{"formula": "LaSc5O9", "sg": "Cm", "xc": "PET-MAD-S 1.6 (machine-learned potential)", "remark": "doubtful: the cell and its end members may not have kept one structure", "energy relative to the composition-weighted average of Sc2O3 and La2O3 in their C2/m forms [meV/atom]": 45.76}
{"formula": "La4Sc2O9", "sg": "Cm", "xc": "r2SCAN+SOC", "remark": "doubtful: it includes the strain energy of another functional's geometry", "energy relative to the composition-weighted average of Sc2O3 and La2O3 in their C2/m forms [meV/atom]": 66.25}